| Formula | Symmetry | Functional | Remark | Result |
|---|---|---|---|---|
| MgGa2Te2Se2 | C2, No. 5 | WC | - | harmonic average of the effective mass of holes over crystal directions 0.253 m₀; enthalpy of mixing ΔH_mix from the I-4 end members MgGa2Te4 and MgGa2Se4 8.995 meV/atom |
| Ba3La4Se9 | R3, No. 146 | DFT (r2SCAN) | doubtful | harmonic average of the effective mass of holes over crystal directions 1.871 m₀ |
| Mg3Zn3S2Te4 | P3m1, No. 156 | mBJ | - | harmonic average of the effective mass of holes over crystal directions 0.452 m₀ |
| NaIrTe2 | R3m | BLYP | - | harmonic average of the effective mass of holes over crystal directions 0.668 m₀ |
| CaAg2TiS4 | I-4, No. 82 | DFT (PBEsol) | - | harmonic average of the effective mass of holes over crystal directions 1.180 m₀; modulus of rigidity (Hill average) 5.50 GPa; VRH Young's modulus 16.00 GPa; stiffness matrix element C11 66.60 GPa; stiffness matrix element C12 51.91 GPa |
| LiCuSc2Te4 | I-42m, No. 121 | DFT (LDA) | - | harmonic average of the effective mass of holes over crystal directions 1.111 m₀; modulus of rigidity (Hill average) 6.15 GPa; VRH Young's modulus 17.52 GPa; stiffness matrix element C11 44.22 GPa; stiffness matrix element C12 36.82 GPa |
| YMoN3 | P21/m | AM05 | doubtful | harmonic average of the effective mass of holes over crystal directions 0.718 m₀ |
| Hf2TiS3Se3 | R3, No. 146 | MS-B86bl | - | harmonic average of the effective mass of holes over crystal directions 0.266 m₀ |
| Al2STe2 | Imm2, No. 44 | SCAN+rVV10 | - | harmonic average of the effective mass of holes over crystal directions 0.546 m₀ |
| NbIrPb | F-43m | DFT (PBEsol) | doubtful | harmonic average of the effective mass of holes over crystal directions 0.705 m₀ |
| Cs6OTe2 | P-3m1, No. 164 | DFT (PBEsol) | doubtful | harmonic average of the effective mass of holes over crystal directions 1.092 m₀ |
| ScVO4 | P2/c | DFT (PBEsol) | - | harmonic average of the effective mass of holes over crystal directions 1.331 m₀; modulus of rigidity (Hill average) 60.87 GPa; VRH Young's modulus 162.6 GPa; structural energy difference relative to the I41/amd form 42.62 meV/atom; Poisson's ratio (Hill) 0.336 |